rev-vdW-DF2 gives CH₃OH adsorbed on O-precovered Ru(0001) with 5.9 O atoms per nm² (1.02 nm² of surface per periodic cell) a shortest O-Ru distance (adsorbate O, surface Ru) of 2.23 Å, a d_max(C-H) within the adsorbate of 1.10 Å, a r(C–O) within the adsorbate of 1.45 Å and a r(O–H) within the adsorbate of 0.98 Å.